r2SCAN predicts that Ag3 Ga5 Sr2 [Ibam, No. 72] has a density of states at the Fermi level of 0.38 per eV per atom.
r2SCAN gives Ni2VAl [Fm-3m] a small-sphere absorption in water over the 400–700 nm range of 7.7 μm²/μm³ and a small-sphere absorption in water over the 700–1350 nm range of 6.2 μm²/μm³.
r2SCAN predicts that Al1 Bi1 Ge1 O5 [Pbam, No. 55] has a per-atom electron population of the occupied Ge(4s) states of 0.6, a centroid of the occupied Ge 4s PDOS (E_VBM = 0) of -8.61 eV, a per-atom electron population of the occupied Ge(4p) states of 1.0, a centroid of the occupied Ge 4p PDOS (E_VBM = 0) of -5.47 eV, a per-atom electron population of the occupied O(2p) states of 5.1 and a centroid of the occupied O 2p PDOS (E_VBM = 0) of -3.60 eV.
r2SCAN gives As2 Ca3 F1 [C2/c, No. 15] a mean atomic volume of 23.7 Å³ per atom.
r2SCAN gives Ba4 F4 Fe1 Ga2 S6 [Pnma, No. 62] a spontaneous magnetization of 0.13 T.
r2SCAN predicts that Cr1 Ga3 Ru4 [I4/mmm, No. 139] has a Drude plasma frequency of 4.76 eV, an rms Fermi velocity ⟨v_F²⟩^(1/2) of 3.99 ×10⁵ m/s, a ρλ of 10.2 ×10⁻¹⁶ Ω m², an ω_p,min of 4.07 eV, a plasma frequency along the direction where it is highest of 5.07 eV and a resistivity–mean free path product along the best axis of 9.20 ×10⁻¹⁶ Ω m².
r²SCAN + SOC predicts that CoGeTe3 [R-3] has a spin-splitting energy ΔE (VB) of 0.00 meV, a valence-band spin-splitting constant of 0.00 eV Å, a SOC-induced conduction-band spin splitting of 0.00 meV and a CB spin-splitting coefficient α of 0.00 eV Å.
r²SCAN shifted to the HSE06 gap predicts that Cs1 F6 Pb1 Sc1 [P312, No. 149] has a n_o(589 nm) of 1.54 and a RI at 589 nm (along c) of 1.50.
r2SCAN predicts that Fe1 Nb6 Rh1 [Pm-3, No. 200] has a shear modulus of 82.7 GPa, a Young's modulus E of 217 GPa, a Poisson's coefficient ν of 0.31, a crystallographic density D_x of 8.82 g/cm3, a bulk modulus of elasticity of 193 GPa and a universal anisotropy index (5G_V/G_R + K_V/K_R − 6) of 0.68.
r²SCAN+rVV10 gives Cu3 Te4 W1 [P-43m, No. 215] an electric field gradient asymmetry η at the tellurium nucleus of 0.00.
r2SCAN predicts that B2 H1 O9 P2 Rb1 [P21/c, No. 14] has a shear modulus of 29.7 GPa, a Young's modulus E of 70.4 GPa, a Poisson's coefficient ν of 0.18, a crystallographic density D_x of 2.88 g/cm3, a bulk modulus of elasticity of 36.8 GPa and a universal anisotropy index (5G_V/G_R + K_V/K_R − 6) of 0.72. Experiment gives B2 H1 O9 P2 Rb1 (monoclinic) a density of 2.887 g/cm³ (calculated from X-ray cell).
r²SCAN+rVV10 gives S6 Sr2 U1 Y1 [P21/c, No. 14] a principal EFG component V_zz at the Sr site of -3.61 ×10²¹ V/m², an electric field gradient asymmetry η at the strontium nucleus of 0.50, a magnitude of e²qQ/h at the Sr site of 26.6 MHz, a Sr NQR frequency ν_NQR (highest line) of 4.34 MHz, a principal EFG component V_zz at the Y site of 1.56 ×10²¹ V/m² and an electric field gradient asymmetry η at the yttrium nucleus of 0.77.